Computed values

crystal  space group  system  method  remark  result
YFe2SiP  I4mm  -  LDA  -  density of states within about 0.4 eV of the Fermi level 0.642 states/eV per atom
WNb₂TaP₄  No. 25  neutral niobium on the tungsten site (NbW), 32 atoms per supercell  r2SCAN  -  density of states within about 0.4 eV of the Fermi level 0.305 states/eV per atom
Nb2MoSi2  P4/mbm  -  HSE06  -  density of states within about 0.4 eV of the Fermi level 0.467 states/eV per atom
Co8NiAg  P3m1  Pt substituting for Co (site 5 of 8), 12.5% Pt  PBEsol+SOC  -  density of states within about 0.4 eV of the Fermi level 0.963 states/eV per atom; net spin moment of the cell 12.8 μB; largest spin moment on one atom 1.803 μB; largest orbital moment on one atom, in size 0.094 μB
ordered BaSn₀.₅Ge₀.₅  No. 11  neutral barium vacancy (VBa) (next to 8 Ba, 3 Ge and 4 Sn), 32 atoms per supercell  r2SCAN+SOC  -  density of states within about 0.4 eV of the Fermi level 0.318 states/eV per atom
Zr₄C₂SbAs  No. 187  -  optB88-vdW  -  density of states within about 0.4 eV of the Fermi level 0.468 states/eV per atom
Al₇Ag₂Y₂Sr  No. 166  gallium atom occupying an aluminum lattice site (GaAl) (7-fold site), site fraction 1/28  HSE06  -  density of states within about 0.4 eV of the Fermi level 0.320 states/eV per atom
Ta₂Hf₂CN₃  No. 164  -  LDA  -  density of states within about 0.4 eV of the Fermi level 0.310 states/eV per atom
W₃Nb₄C₃N₄  No. 156  arsenic atom occupying a nitrogen lattice site (AsN) (site 4 of 4), 25% As substitution  PBEsol  -  density of states within about 0.4 eV of the Fermi level 0.281 states/eV per atom
NbSn4S8Se2  P-3m1  Bi substituting for Sn (next to 3 S and 3 Se), 1 in 16  r2SCAN+D3(BJ)  -  density of states within about 0.4 eV of the Fermi level 0.200 states/eV per atom
Y8Ru  P-62m  neutral Y vacancy (14-fold site), 27-atom cell  r2SCAN+D3(BJ)-ATM+SOC  -  density of states within about 0.4 eV of the Fermi level 1.224 states/eV per atom
CoCeSi₂  No. 63  -  r2SCAN  doubtful: two programs disagree under PBEsol  density of states within about 0.4 eV of the Fermi level 1.165 states/eV per atom
Fe3SnC  Pm-3m  Pb substituting for Sn, 1 in 8  r2SCAN+rVV10  -  density of states within about 0.4 eV of the Fermi level 0.651 states/eV per atom; spin polarisation near the Fermi level -44.31 %; net spin moment of the cell 47.33 μB; largest spin moment on one atom 2.070 μB
Al₇La₂Mg  No. 115  -  MN12-SX  -  density of states within about 0.4 eV of the Fermi level 0.401 states/eV per atom
Co4Pd3Ni3  P3m1  -  SCAN+rVV10  -  density of states within about 0.4 eV of the Fermi level 0.885 states/eV per atom; spin polarisation near the Fermi level -65.34 %; largest spin moment on one atom 2.036 μB
Al₃RhTa₂  No. 194  scandium atom occupying a tantalum lattice site (ScTa), site fraction 1/12  HSE06  -  density of states within about 0.4 eV of the Fermi level 0.447 states/eV per atom
PdY₂Se  No. 166  chlorine atom occupying a selenium lattice site (ClSe), site fraction 1/7  HSE06  -  density of states within about 0.4 eV of the Fermi level 0.474 states/eV per atom
ordered HfSe₁.₇₅Te₀.₂₅  No. 156  neutral tellurium self-interstitial (Teᵢ), 36 atoms per supercell  optB88-vdW  -  density of states within about 0.4 eV of the Fermi level 0.164 states/eV per atom
In₇As₅Sb₂  No. 71  neutral indium vacancy (VIn) (site 2 of 4), 28 atoms per supercell  PBEsol  -  density of states within about 0.4 eV of the Fermi level 0.562 states/eV per atom
ZnTi₂N  No. 194  -  r2SCAN  -  density of states within about 0.4 eV of the Fermi level 0.496 states/eV per atom
MoHfSb  No. 139  neutral molybdenum on the hafnium site (MoHf), 30 atoms per supercell  optB88-vdW  -  density of states within about 0.4 eV of the Fermi level 0.450 states/eV per atom
AgCu6In  P-6m2  Fe substituting for Cu (site 1 of 2), 1 in 18  r2SCAN  -  density of states within about 0.4 eV of the Fermi level 0.305 states/eV per atom; spin polarisation near the Fermi level -17.85 %; net spin moment of the cell 3.176 μB; largest spin moment on one atom 3.061 μB
Ag₃Ba₅  No. 193  calcium atom occupying a barium lattice site (CaBa) (14-fold site), site fraction 1/20  GAM  -  density of states within about 0.4 eV of the Fermi level 0.999 states/eV per atom
Ag₃Pd₅  No. 69  -  r2SCAN  -  density of states within about 0.4 eV of the Fermi level 0.781 states/eV per atom